DFT results

## crystalline Zr3Nb on amorphous HfSiO4
r2SCAN with HSE06 band edges results
remark: a learned potential made the glass; doubtful
Schottky barrier to the valence band: 4.887 eV

## a-Al$_2$O$_3$ covered by GaTi
r2SCAN with HSE06 band edges results
remark: a learned potential made the glass; doubtful
Schottky barrier to the valence band: 4.323 eV

## crystalline Ti3NbN4 on amorphous HfSiO4
r2SCAN with HSE06 band edges results
remark: a learned potential made the glass; doubtful
Schottky barrier to the valence band: 4.774 eV

## a-HfSiO$_4$ covered by crystalline RuTa
r2SCAN with HSE06 band edges results
remark: a learned potential made the glass; doubtful
Schottky barrier to the valence band: 4.301 eV

## largely disordered CdRe on amorphous Al2O3 with 4.5 O/nm² between them
r2SCAN with HSE06 band edges results
remark: a learned potential made the glass; doubtful
Schottky barrier to the valence band: 3.583 eV

## a-Al$_2$O$_3$ covered by largely disordered Tl$_3$Zr, with 7 O/nm² at the interface
r2SCAN with HSE06 band edges results
remark: a learned potential made the glass; doubtful
Schottky barrier to the valence band: 3.766 eV

## crystalline V3HfN4 on amorphous HfO2 with 7 O/nm² between them
r2SCAN with HSE06 band edges results
remark: a learned potential made the glass; doubtful
Schottky barrier to the valence band: 2.445 eV

## a-HfO$_2$ covered by crystalline ReRh, with 2 O/nm² at the interface
r2SCAN with HSE06 band edges results
remark: a learned potential made the glass; doubtful
Schottky barrier to the valence band: 3.174 eV

## a-SiO$_2$ covered by IrNi
r2SCAN with HSE06 band edges results
remark: a learned potential made the glass; doubtful
Schottky barrier to the valence band: 4.627 eV

## a-ZrO$_2$ covered by largely disordered ReTl, with 7 O/nm² at the interface
r2SCAN with HSE06 band edges results
remark: a learned potential made the glass; doubtful
Schottky barrier to the valence band: 3.09 eV

## a-Tb$_{0.9}$Sc$_{0.1}$O$_{1.5}$/4H-SiC heterojunction
r2SCAN with hybrid band edges results
remark: a learned potential made the glass; 4f levels left out
hole barrier height: 2.562 eV

## a-Al$_2$O$_3$ covered by largely disordered Au$_3$Re, with 4.5 O/nm² at the interface
r2SCAN with HSE06 band edges results
remark: a learned potential made the glass; doubtful
Schottky barrier to the valence band: 2.087 eV